Calculated properties

## bare m-HfO$_2$(001) surface, N atom (bonded to 2 H and C, and to Hf of the surface; donating an H bond to O) of intact adsorbed aniline, adsorbed at a surface density of 0.95 × 10¹⁴ per cm²
PBEsol ΔSCF on r²SCAN+rVV10 geometries results
remark: not checked against measurements; the surface is metastable, as it has a lower form
shift in nitrogen 1s binding energy from that of nitrogen bonded to 2 H and C in gaseous aniline: 0.42 eV

## bare RuAl(110), N atom (bonded to 2 Ru and Al of the surface) of adsorbed atomic N, coverage 1.00 per nm²
r²SCAN ΔSCF on r²SCAN+rVV10 geometries results
remark: not checked against measurements
ΔBE(N 1s) vs. N bonded to 3 H in gas-phase NH$_3$, after adding the work function Φ of the adsorbate-free surface: -3.88 eV
initial-state N 1s binding energy shift (vs. N bound to 3 H in gaseous NH$_3$, work function of the adsorbate-free surface added): 2.10 eV
N 1s binding-energy shift due to final-state effects, relative to nitrogen bonded to 3 hydrogen atoms in gaseous NH$_3$, after adding the work function of the surface without adsorbates: -5.98 eV

## α-quartz SiO2 (P3221), N on O's site next to P on Si's site, charge 0, atom: N with 1 P at 1.52 Å and 1 Si at 1.65 Å, part of the defect
r²SCAN ΔSCF results
remark: such values missed their lab check
N 1s core-level binding energy shift relative to substitutional N on the O site in charge state -1: 2.52 eV
initial-state N 1s binding-energy shift with respect to the N_O defect with charge -1: 2.32 eV
final-state contribution to the N 1s core-level shift relative to N on the O site in charge state -1: 0.20 eV

## ruthenium (0001) bearing a complete H adlayer in the fcc positions, N atom (bonded to H, and to 3 Ru of the surface) of intact adsorbed NH, adsorbed at a surface density of 0.99 × 10¹⁴ per cm²
r²SCAN ΔSCF on r²SCAN+rVV10 geometries results
remark: not checked against measurements; at best metastable, as a reacted form is lower; a bond of the surface opens
ΔBE(N 1s) vs. N bonded to 3 H in gas-phase NH$_3$, after adding the work function Φ of the adsorbate-free surface: -3.11 eV
initial-state N 1s binding energy shift (vs. N bound to 3 H in gaseous NH$_3$, work function of the adsorbate-free surface added): 2.38 eV
N 1s binding-energy shift due to final-state effects, relative to nitrogen bonded to 3 hydrogen atoms in gaseous NH$_3$, after adding the work function of the surface without adsorbates: -5.49 eV

## Si(100)-(2×1), with one OH and one H on each dimer, and every OH on the same side of the row, N atom (bonded to 2 C and Zr; accepting an H bond from O; one of 4 alike) of intact adsorbed Zr(NMe2)4, coverage 0.85 per nm²
HSE06 ΔSCF on r²SCAN+rVV10 geometries results
remark: not checked against measurements; at best metastable, as a reacted form is lower
N 1s core-electron binding energy shift (ΔCEBE) from N attached to 2 C and one Zr in gaseous Zr(N(CH3)2)4: -0.83 eV

## β-Si3N4(0001) with 6.0 NH2 and 6.0 NH per nm², N atom (in ClH7HfN3Si; bonded to H, Si and Hf) of the adsorbed product of the step Hf-N-H* + SiH2Cl2 → Hf-N-SiH2Cl* + HCl (earlier: HfCl4 binds at N-H and loses Cl as HCl, then NH3 replaces the grafted group's Cl with NH2, releasing HCl (three times)), coverage 0.67 per nm²
PBEsol ΔSCF on r²SCAN+rVV10 geometries results
remark: not checked against measurements; the product may have lower forms
N 1s core-level shift with respect to N bound to 3 H atoms in gaseous NH$_3$: -5.44 eV

## m-zirconia, complex of a H interstitial defect and a N dopant on an O site, charge +2, on the O site with 3 Zr at 2.05 to 2.16 Å, atom: N with 1 H at 1.02 Å, 1 O at 1.48 Å and 2 Zr at 2.18 to 2.30 Å, part of the defect
HSE06 ΔSCF on r²SCAN geometries results
remark: such values missed their lab check
N 1s core-level binding energy shift relative to substitutional N on the O site in charge state -1: 4.58 eV

## uncovered (110) face of molybdenum, N atom (in C8H24N4Ta; bonded to 2 C and Ta; one of 2 alike) of reacted Ta(NMe2)5 (split into C8H24N4Ta (on Mo) and C2H6N (on Mo)), adsorbed at a surface density of 0.89 × 10¹⁴ per cm²
r²SCAN ΔSCF on r²SCAN+rVV10 geometries results
remark: not checked against measurements; other products may be lower; the hole is probably overscreened in this small cell; a charge-transfer final state, so the main line may lie higher
N 1s binding energy shift relative to the average over inequivalent N atoms bonded to 2 C and Ta in gas-phase Ta(NMe2)5, with the work function of the adsorbate-free surface added: -0.18 eV
final-state (screening) part of the N 1s shift (relative to N bonded to 2 C and Ta in gaseous Ta(NMe2)5, the mean over its unlike such atoms, after adding the adsorbate-free surface's work function): -1.71 eV

## clean GaN(10$\bar{1}$0) surface, N atom (in C6H18HfN3; bonded to 2 C and Hf) of the adsorbed product of the step Hf(NMe2)4 → Hf(NMe2)3* + NMe2*, adsorbed at a surface density of 1.01 × 10¹⁴ per cm²
PBEsol ΔSCF on r²SCAN+rVV10 geometries results
remark: not checked against measurements; the product may have lower forms
N 1s BE shift from N attached to 2 C and one Hf in TDMAHf vapor: 0.35 eV

## Si(001) with an overlayer of Si$_3$N$_4$, N atom (bonded to 1 H at 1.02 Å and 3 Si at 1.79 to 1.88 Å; bonded to the added H; 2.0 Å into the amorphous Si3N4 from the interface) at interstitial H (charge +1; 1.5 Å into the amorphous Si3N4 from the interface) in a stack
PBEsol ΔSCF on HSE06 geometries results
remark: atoms' shifts narrowly missed their lab check; one small model of the interface
N 1s CLS vs. mean BE inside defect-free a-Si$_3$N$_4$: 2.11 eV
nitrogen 1s chemical shift excluding final-state screening, referred to the average photoemission line inside the amorphous Si$_3$N$_4$ film without the defect: 1.90 eV
total minus initial-state N 1s BE shift, both measured from the mean line inside the amorphous Si$_3$N$_4$ with the defect absent: 0.21 eV

## Si$_3$N$_4$ on (1$\bar{1}$00) GaN, N atom (bonded to 2 Si at 1.69 to 1.72 Å and 1 Ga at 1.91 Å; 0.9 Å into the amorphous Si3N4 from the interface) in a stack
HSE06 ΔSCF results
remark: atoms' shifts narrowly missed their lab check; one small model of the interface; includes this model's interface dipole
N 1s binding energy shift relative to the average inside the GaN layer: -0.83 eV

## clean a-InGaZnO$_4$ slab, N atom (in C2H6N; bonded to 2 C, and to Ga of the surface) of reacted ZrCp(NMe2)3 (split into C9H17N2Zr (on O and Zn) and C2H6N (on Ga)), adsorbed at a surface density of 0.86 × 10¹⁴ per cm²
PBEsol ΔSCF on r²SCAN+rVV10 geometries results
remark: not checked against measurements; one small patch, and a learned potential made the glass; other products may be lower
N 1s core-level shift (CLS) referenced to N with 2 C and one Zr as bonded neighbors in an isolated ZrCp(NMe2)3 molecule: 0.75 eV